Simulation summary

formula, space group, system, theory, remark, result
IrAl3, P63/mmc, -, r2SCAN, -, E_form -0.74 eV per atom
Nd10Bi3Te3, P-62m, -, r2SCAN+rVV10, 4f moments left out, magnetic moment 0.00 μ_B/atom
Mg5Ta3N8, C2/m, -, r2SCAN, -, E_form -1.30 eV per atom
CuHg2InS4, Pmn21, -, HSE06, -, calculated minimum direct band gap 0.72 eV
Ba3O, Cmme, -, LDA, -, V/N 47.5 Å³/atom
In2Ge2Te, R-3m, -, HSE06, -, calculated band gap 0.00 eV
MoGeSi, P4/nmm, -, r2SCAN, -, modulus of elasticity in shear 141 GPa; elastic modulus (E) 337 GPa
Co8Ir, I4/mmm, (301)-oriented surface, r2SCAN, -, E_surf 2.30 J m-2
rhombohedral perovskite PrAlO3, -, -, HSE06, 4f levels left out, calculated minimum direct band gap 5.48 eV
Ba3MoN4, Pbca, -, r2SCAN, -, degree of elongation of the equilibrium particle shape 1.23; flatness of the Wulff polyhedron 1.211; surface area fraction of the dominant form on the equilibrium crystal shape 54 %; area-weighted mean surface energy from the Wulff construction 0.63 J m-2; formation energy of a 5-nanometer particle -0.965 eV per atom
Nb10C7, C2/m, (131)-oriented surface, r2SCAN, -, E_surf 2.43 J m-2
ordered Mg0.25Hg0.75S, P-43m, -, r2SCAN+rVV10, -, E_form -0.55 eV per atom
Rh2ZnGe, Fm-3m, (110)-oriented surface, the study of adsorption in the RPA (on RPBE's orbitals and structures), -, RPA energy of atop CO relative to its most stable non-atop site -0.29 eV
Mg15HgTe8S8, C2, -, HSEsol, -, calculated band gap with SOC 2.77 eV; crystallographic density Dx 3.51 g/cm3; decomposition energy (negative if stable) 74 meV per atom
HfPtZn2, F-43m, -, r2SCAN, -, magnetic moment 0.00 μ_B/atom
La3Pd20Si6, Fm-3m, -, r2SCAN, -, V/N 16.3 Å³/atom
ZnBeO2, Pna21, -, "r2SCAN+U, scaled to measurement", -, Mn²⁺ luminescence energy from r2SCAN+U 2.26 eV
Ba3Sb2O6, P-1, -, HSE06, -, E_form -2.23 eV per atom
Cd4BeTe5, I-4, -, an optimally tuned hybrid with spin-orbit coupling, -, calculated band gap 2.03 eV
LaBiOSe2, P4/nmm, -, r2SCAN+rVV10, -, E_form -1.94 eV per atom
La4Ti3O12, R-3, (0001)-oriented surface, "HSE06, as a correction to r2SCAN", -, electron affinity χ calculated with HSE06 1.48 eV; ionisation energy calculated with HSE06 6.13 eV
Y8MgSc18N27, P-3m1, -, r2SCANh, -, calculated band gap 0.00 eV
Ag2HgSnTe3S, Cm, (001) surface, r2SCAN+rVV10, -, E_surf 0.33 J m-2
BaY2F8, C2/m, -, r2SCAN, -, EST(h⁺) 1.979 eV; self-trapped hole level depth 4.62 eV